First-principles data

## polar orthorhombic (Pca21) Hf0.5Zr0.5O2 with Ce on 9.38% of the cation sites, stress-free, one quasi-random Zr15Hf14Ce3O64 cell, single domain, axis 1 the long one and 3 along the polarization as counted from fluorite
r2SCAN+rVV10 results
remark: not checked against measurements
piezoelectric coefficient d$_{33}$: -2.9 pm/V
piezoelectric coefficient d$_{31}$: -2.2 pm/V
piezoelectric coefficient d$_{32}$: -2.2 pm/V
piezoelectric coefficient d$_{15}$: -2.2 pm/V
piezoelectric coefficient d$_{24}$: 8.0 pm/V
d$_{33,f}$ with in-plane substrate clamping, along c: -4.42 pm/V

## Ir(cod)Cp adsorbed on Ir(211), cod: 1,5-cyclooctadiene
optB88-vdW//rev-vdW-DF2 results
remark: the same calculation in rev-vdW-DF2 missed its lab check
formation energy (against Ir(cod)Cp(g)): -2.25 eV
formation energy (reference species: Ir(s), CH$_{4}$(g), H$_{2}$(g)): 12.08 eV

## aqueous [Zr(H$_{2}$PO$_{4}$)(OH)(H$_{2}$O)$_{6}$]²⁺ ion, dodecahedral, singlet, ligand bound by 1 phosphoryl O, protonated at phosphoryl O ×2; ligand, in any protonation state: phosphate
B3LYP-D4/C-PCM with no outer waters results
O-H bond distance (most positive H): 0.972 Å
zero-point energy: 533.2 kJ/mol
coordination number of the Zr center: 8

## gaseous BH2(tBu), name: (tert-butyl)borane
ωB97M-V//ωB97X-D3(BJ) results
energy change of the cation on relaxation from the neutral geometry (with rearrangement): -1.19 eV

## Bi_Sn in free-standing monolayer 1T-SnSe$_{2}$
r2SCAN+rVV10 results
remark: such values missed their lab check
(-1/0) charge transition level above the VBM: 0.54 eV
(-1/0) charge transition level below the CBM: 0.56 eV
vacuum-aligned ε(0/-1): -5.80 eV

## amorphous mixed oxide of indium, gallium and zinc in the atomic proportions 2:1:2, O vacancy (charge +1; the missing O was bonded to 2 In and 1 Zn; nearest metals In at 2.0 Å, In at 2.1 Å, Zn at 2.3 Å, Zn at 2.9 Å and Ga at 3.6 Å)
HSE06 on r2SCAN geometries results
remark: not checked against measurements; a learned potential made the glass; it may ionize in a larger cell; this form is never the stable one in HSE06
standard deviation of the complete electron paramagnetic resonance line shape from hyperfine coupling to indium, gallium and hydrogen nuclei: 219.0 mT
standard deviation σ of the entire In, Ga and H hyperfine pattern in ESR after removing the nucleus with the largest contribution: 76.5 mT
participation ratio P of the spin distribution (~160-atom cell, whole cell = 1): 0.074

## HF$_{2}$⁻-induced splitting of Si(OH)$_{3}$-OSi(OH)$_{3}$ (SiO$_{2}$ model cluster) at its Si–O bond under aqueous conditions, 1 further explicit water, etchant at 1 mol/L, associative path
DLPNO-CCSD(T)/CBS//B3LYP-D4 plus ωB97M-V/SMD solvation results
remark: this method missed its lab check; with so few waters the separated reactants lie too high, so the etchant seems too reactive
ΔG‡(25 °C, largest rise from reactants or any earlier minimum): 37.0 kJ/mol
log10 k (Eyring, per bond, k in s⁻¹, 25 °C, 1 M etchant): 6.3

## the aqueous equilibrium [WO2(OH)2(H2O)2] + C6H5NO2 ⇌ [WO2(C6H4NO2)(OH)(H2O)] + 2 H2O, ligand, in any protonation state: picolinate
ωB97M-V/SMD//B3LYP-D4 with no outer waters results
remark: not checked against measurements, and ωB97M-V/SMD's mean absolute error on binding constants is 8.1 log units
logarithm of the equilibrium constant (log_10 K) at 25 °C: 6.2
standard Gibbs energy of reaction (Δ$_{r}$G°) at 25 °C: -35.2 kJ/mol